Calculated properties

Q: What does r2SCAN+rVV10//rev-vdW-DF2 give for the dissociation of adsorbed CHNH2 into adsorbed CHNH and H on the Al/Rh-terminated RhAl(110) surface (remark: not checked against measurements)?
A: The energy change of the surface reaction, each species adsorbed on its own is -0.51 eV.

Q: What does r2SCAN on r2SCAN+rVV10 geometries give for the reaction Sn-O + HF → Sn-F + H-O of one molecule with one Sn-O bond in SnO2 in non-crystalline form (for one 2.05 Å Sn–O bond chosen for its low-energy transition state, attacked Sn coordinated by 5 O, leaving O by 3 Sn, Sn–O–Sn angles 106° and 126° to that bond) (remark: the same calculation in r2SCAN+rVV10 missed its lab check on reaction energies; a learned potential made the glass; other bonds change too; the search is unsure in glasses with a metal; the molecule falls apart with no barrier; the attacked bond doesn't fully break)?
A: The energy change on reaction, starting from the free gas and the gas-free glass (negative when favoured) is -0.95 eV.